First-principles data

transition-state theory on r²SCAN+rVV10 predicts that the reaction Si(OH)(OtBu)3 → Si(OtBu)3* + OH* (Si(OH)(OtBu)3 = tris(tert-butoxy)(hydroxy)silane) at a full inhibitor layer of (dimethylamino)trimethylsilane (bound by SiMe3(NMe2) → SiC5H14N* + ½ H2; 2.0 per nm²) on bare Mo(110) (1.54 nm² cell, gas at 10 Pa) (remark: not checked against measurements; a product has no bond to the surface, and might desorb; from a constrained structure, not a true saddle; other bonds change too; the inhibitors move aside, over an unknown barrier; with estimated vibrations) has a log10 of the net rate per site in s⁻¹ at 150 °C, ignoring competing reactions of -16.1, a log10 of the net rate per site in s⁻¹ at 250 °C, ignoring competing reactions of -13.7 and a log10 of the net rate per site in s⁻¹ at 350 °C, ignoring competing reactions of -12.1.

transition-state theory on ωB97M-V//r²SCAN+rVV10 predicts that the reaction O-H* + Hf(OiPr)4 → O-Hf(OiPr)3* + iPrOH (Hf(OiPr)4 = tetraisopropoxohafnium) at a full inhibitor layer of (dimethylamino)trimethylsilane (bound by SiMe3(NMe2) + H* → SiC3H9* + C2H7N; 2.5 per nm²) on amorphous HfO2 film surface with an areal OH density of 6.7/nm² (at a gas pressure of 10 Pa, in a 1.19 nm² simulation cell) (remark: not checked against measurements; a surface atom is drawn up, over an unknown barrier; crowded by its periodic images; from a constrained structure, not a true saddle; one patch of a glass that a learned potential made; the top may be a constrained point on the way into the layer; with estimated vibrations) has a log10 of the net rate per site in s⁻¹ at 150 °C, ignoring competing reactions of -6.4, a log10 of the net rate per site in s⁻¹ at 250 °C, ignoring competing reactions of -6.0 and a log10 of the net rate per site in s⁻¹ at 350 °C, ignoring competing reactions of -5.7.

transition-state theory on optB88-vdW//r²SCAN+rVV10 gives the reaction Ru(EtCp)2 → Ru(EtCp)* + EtCp* (Ru(EtCp)2 = bis(ethylcyclopentadienyl)ruthenium) at a full inhibitor layer of 1,3-diisopropylimidazol-2-ylidene (bound by IiPr → IiPr*; 1.3 per nm²), less one molecule per cell, on bare copper(111) (at a gas pressure of 10 Pa, in a 1.48 nm² simulation cell) (remark: not checked against measurements; with estimated vibrations) a log10 of the net rate per site in s⁻¹ at 150 °C, ignoring competing reactions of -11.6, a log10 of the net rate per site in s⁻¹ at 250 °C, ignoring competing reactions of -8.8 and a log10 of the net rate per site in s⁻¹ at 350 °C, ignoring competing reactions of -8.8.

transition-state theory on rev-vdW-DF2//r²SCAN+rVV10 predicts that the reaction SiH3(NiPr2) → SiH2(NiPr2)* + H* (SiH3(NiPr2) = (diisopropylamino)silane) at a full inhibitor layer of butanethiol (bound by BuSH → C4H9S* + ½ H2; 6.1 per nm²), less one molecule per cell, on bare W(110) (1.48 nm² cell, gas at 10 Pa) (remark: not checked against measurements; assumes that the H is carried off; from a constrained structure, not a true saddle; the reference layer relaxed to a lower form; the top may be a constrained point on the way into the layer; with estimated vibrations) has a log10 of the net rate per site in s⁻¹ at 150 °C, ignoring competing reactions of -12.7, a log10 of the net rate per site in s⁻¹ at 250 °C, ignoring competing reactions of -10.6 and a log10 of the net rate per site in s⁻¹ at 350 °C, ignoring competing reactions of -9.1.

transition-state theory on rev-vdW-DF2//r²SCAN+rVV10 predicts that the reaction Ru(CO)3(tmm·H)* + H2 → RuH(CO)3* + tmm·H2 on Si(100)-(2×1), with one H on each dimer atom, carrying the product of Si-H* + Ru(tmm)(CO)3 → Si-Ru(CO)3(tmm·H)* (1.18 nm² cell, gas at 10 Pa) (remark: not checked against measurements; the precursor's own reaction is doubtful) has a log10 of the net rate per site in s⁻¹ at 150 °C, ignoring competing reactions of -11.0, a log10 of the net rate per site in s⁻¹ at 250 °C, ignoring competing reactions of -8.2, a log10 of the net rate per site in s⁻¹ at 350 °C, ignoring competing reactions of -6.4 and a log10 of the net rate per site in s⁻¹ at 450 °C, ignoring competing reactions of -5.0.

transition-state theory on HSE06-D3(BJ)//r²SCAN+rVV10 gives the reaction Ru(EtCp)2 → Ru(EtCp)* + EtCp* (Ru(EtCp)2 = bis(ethylcyclopentadienyl)ruthenium) on amorphous Al2O3 with 7.2 F per nm² (1.11 nm² cell, gas at 10 Pa) (remark: r2SCAN+rVV10 missed its lab check on sticking probabilities; an unconfirmed saddle; crowded by its periodic images; one patch of a glass that a learned potential made; the product can fall back, so it assumes a further step that takes 1 s; the saddle may be that of another motion; the slab has a lower form; with estimated vibrations) a log10 of the net rate per site in s⁻¹ at 150 °C, ignoring competing reactions of -37.7, a log10 of the net rate per site in s⁻¹ at 250 °C, ignoring competing reactions of -31.9, a log10 of the net rate per site in s⁻¹ at 350 °C, ignoring competing reactions of -29.0 and a log10 of the net rate per site in s⁻¹ at 450 °C, ignoring competing reactions of -26.9.

transition-state theory on r²SCAN+rVV10 gives the reaction Ru(chd)(CO)2* + H2 → Ru(chd)(CO)(H2)* + CO on hydroxylated monoclinic ZrO2(-111), with 4.5 bridging OH per nm², carrying the product of Ru(chd)(CO)3 → Ru(chd)(CO)2* + CO (at a gas pressure of 10 Pa, in a 1.33 nm² simulation cell) (remark: not checked against measurements) a log10 of the net rate per site in s⁻¹ at 150 °C, ignoring competing reactions of -11.9, a log10 of the net rate per site in s⁻¹ at 250 °C, ignoring competing reactions of -8.8, a log10 of the net rate per site in s⁻¹ at 350 °C, ignoring competing reactions of -6.7 and a log10 of the net rate per site in s⁻¹ at 450 °C, ignoring competing reactions of -5.2.

transition-state theory on r²SCAN+rVV10 gives the reaction [C7H6O]* + Mo(CO)6 → [C7H6O]Mo(CO)5* + CO at a full inhibitor layer of benzaldehyde (bound by benzaldehyde → benzaldehyde*; 2.2 per nm²) on bare TiN(100) (1.78 nm² cell, gas at 10 Pa) (remark: not checked against measurements; a higher saddle may lie on the way; its electronic state is in doubt; no saddle was found; other bonds change too; the products lie above the transition state; with estimated vibrations) a log10 of the net rate per site in s⁻¹ at 150 °C, ignoring competing reactions of -4.7, a log10 of the net rate per site in s⁻¹ at 250 °C, ignoring competing reactions of -4.0 and a log10 of the net rate per site in s⁻¹ at 350 °C, ignoring competing reactions of -3.6.

transition-state theory on rev-vdW-DF2//r²SCAN+rVV10 predicts that the reaction O-H* + Ru(cymene)(chd) → O-Ru(cymene)(chd·H)* (Ru(cymene)(chd) = (1,3-cyclohexadiene)(p-cymene)ruthenium) on (0001) surface of wurtzite CoO bearing 5.7 bridging OH groups per square nanometre, representing cobalt native oxide (at a gas pressure of 10 Pa, in a 1.40 nm² simulation cell) (remark: this method missed its lab check on sticking probabilities; a lower path may exist; the product can fall back, so it assumes a further step that takes 1 s; this method nearly closes the oxide's gap) has a log10 of the net rate per site in s⁻¹ at 150 °C, ignoring competing reactions of -9.5, a log10 of the net rate per site in s⁻¹ at 250 °C, ignoring competing reactions of -10.8, a log10 of the net rate per site in s⁻¹ at 350 °C, ignoring competing reactions of -11.6 and a log10 of the net rate per site in s⁻¹ at 450 °C, ignoring competing reactions of -12.2.

transition-state theory on rev-vdW-DF2//r²SCAN+rVV10 predicts that the reaction O-[C3H9Si]* + Ir(MeCp)(chd) → O-Ir(chd)* + [C3H9Si]MeCp (Ir(MeCp)(chd) = (1,3-cyclohexadiene)(methylcyclopentadienyl)iridium) at a full inhibitor layer of (dimethylamino)trimethylsilane (bound by SiMe3(NMe2) + H* → SiC3H9* + C2H7N; 2.8 per nm²) on amorphous SiO2 film surface with an areal OH density of 4.1/nm² (at a gas pressure of 10 Pa, in a 1.45 nm² simulation cell) (remark: not checked against measurements; from a constrained structure, not a true saddle; one patch of a glass that a learned potential made; the final products' energy is unknown; the slab has a lower form; with estimated vibrations) has a log10 of the net rate per site in s⁻¹ at 150 °C, ignoring competing reactions of -49.2, a log10 of the net rate per site in s⁻¹ at 250 °C, ignoring competing reactions of -40.1 and a log10 of the net rate per site in s⁻¹ at 350 °C, ignoring competing reactions of -33.9.

transition-state theory on HSE06-D3(BJ)//r²SCAN+rVV10 predicts that the reaction [C8H17O3P]H* + Ru(EtCp)2 → [C8H17O3P]Ru(EtCp)* + EtCpH (Ru(EtCp)2 = bis(ethylcyclopentadienyl)ruthenium) at a full inhibitor layer of octylphosphonic acid (bound by OctPO3H2 + NH2* → PC8H18O3* + NH3; 4.3 per nm²), less one molecule per cell, on amorphous Si3N4 with 4.3 NH2 and 4.3 NH per nm² (1.16 nm² cell, gas at 10 Pa) (remark: not checked against measurements; from a constrained structure, not a true saddle; its edge-sharing tetrahedra may be unusually reactive; one patch of a glass that a learned potential made; the product can fall back, so it assumes a further step that takes 1 s; the reference layer relaxed to a lower form; the separated products may be too high; the slab has a lower form; with estimated vibrations) has a log10 of the net rate per site in s⁻¹ at 150 °C, ignoring competing reactions of -29.9, a log10 of the net rate per site in s⁻¹ at 250 °C, ignoring competing reactions of -23.8 and a log10 of the net rate per site in s⁻¹ at 350 °C, ignoring competing reactions of -19.3.

transition-state theory on r²SCAN+rVV10 gives the reaction [C5H14NSi]* + Hf(MeCp)2Me2 → Me* + [C5H14NSi]Hf(MeCp)2Me* (Hf(MeCp)2Me2 = dimethylbis(methylcyclopentadienyl)hafnium) at a full inhibitor layer of (dimethylamino)trimethylsilane (bound by SiMe3(NMe2) → SiC5H14N* + ½ H2; 1.9 per nm²) on bare ruthenium(0001) (at a gas pressure of 10 Pa, in a 1.57 nm² simulation cell) (remark: not checked against measurements; from a constrained structure, not a true saddle; the product can fall back, so it assumes a further step that takes 1 s; the top may be a constrained point on the way into the layer; with estimated vibrations) a log10 of the net rate per site in s⁻¹ at 150 °C, ignoring competing reactions of -13.6, a log10 of the net rate per site in s⁻¹ at 250 °C, ignoring competing reactions of -13.9 and a log10 of the net rate per site in s⁻¹ at 350 °C, ignoring competing reactions of -14.0.

transition-state theory on rev-vdW-DF2//r²SCAN+rVV10 predicts that the reaction Hf(NMe2)4 → Hf(NMe2)3* + NMe2* (Hf(NMe2)4 = tetrakis(dimethylamido)hafnium) at a full inhibitor layer of butylphosphonic acid (bound by BuPO3H2 → PC4H10O3* + ½ H2; 5.4 per nm²) on bare Co(0001) (1.47 nm² cell, gas at 10 Pa) (remark: not checked against measurements; a surface atom is drawn up, over an unknown barrier; from a constrained structure, not a true saddle; the final products' energy is unknown; the top may be a constrained point on the way into the layer; with estimated vibrations) has a log10 of the net rate per site in s⁻¹ at 150 °C, ignoring competing reactions of -62.8, a log10 of the net rate per site in s⁻¹ at 250 °C, ignoring competing reactions of -51.8 and a log10 of the net rate per site in s⁻¹ at 350 °C, ignoring competing reactions of -44.3.

transition-state theory on HSE06-D3(BJ)//r²SCAN+rVV10 predicts that the reaction MoF5* + H2 → MoHF4* + HF on MoF6-reacted amorphous MoO3 (4.1 OH/nm², molybdenum native-oxide model), i.e. after O-H* + MoF6 → O-MoF5* + HF (at a gas pressure of 10 Pa, in a 1.46 nm² simulation cell) (remark: not checked against measurements; from a constrained structure, not a true saddle; one patch of a glass that a learned potential made; the precursor's own reaction is doubtful; with estimated vibrations) has a log10 of the net rate per site in s⁻¹ at 150 °C, ignoring competing reactions of -14.1, a log10 of the net rate per site in s⁻¹ at 250 °C, ignoring competing reactions of -10.7, a log10 of the net rate per site in s⁻¹ at 350 °C, ignoring competing reactions of -8.3 and a log10 of the net rate per site in s⁻¹ at 450 °C, ignoring competing reactions of -6.6.

transition-state theory on r²SCAN+rVV10 predicts that the reaction Ru(EtCp)(NC4H4) → Ru(EtCp)* + NC4H4* (Ru(EtCp)(NC4H4) = (ethylcyclopentadienyl)(pyrrolyl)ruthenium) on bare TaN(100) (cubic, distorted) (at a gas pressure of 10 Pa, in a 1.54 nm² simulation cell) (remark: this method missed its lab check on sticking probabilities; a higher saddle may lie on the way; a structure isn't fully relaxed; the adsorbed molecule has a nearly broken bond; the ideal slab's distortion is peculiar to this cell; the product can fall back, so it assumes a further step that takes 1 s) has a log10 of the net rate per site in s⁻¹ at 150 °C, ignoring competing reactions of 3.9, a log10 of the net rate per site in s⁻¹ at 250 °C, ignoring competing reactions of 3.3, a log10 of the net rate per site in s⁻¹ at 350 °C, ignoring competing reactions of 2.8 and a log10 of the net rate per site in s⁻¹ at 450 °C, ignoring competing reactions of 2.4.

transition-state theory on rev-vdW-DF2//r²SCAN+rVV10 gives the reaction Hf(NMe2)4 → C8H23HfN4* + H* (by C-H scission; Hf(NMe2)4 = tetrakis(dimethylamido)hafnium) at a full inhibitor layer of pyridine (bound by pyridine → C5H4N* + H*; 3.8 per nm²), less one molecule per cell, on bare C54-TiSi2(001) (1.57 nm² cell, gas at 10 Pa) (remark: not checked against measurements; assumes that the H is carried off; from a constrained structure, not a true saddle; its electronic state is in doubt; the slab has a lower form; with estimated vibrations) a log10 of the net rate per site in s⁻¹ at 150 °C, ignoring competing reactions of -18.1, a log10 of the net rate per site in s⁻¹ at 250 °C, ignoring competing reactions of -16.1 and a log10 of the net rate per site in s⁻¹ at 350 °C, ignoring competing reactions of -14.6.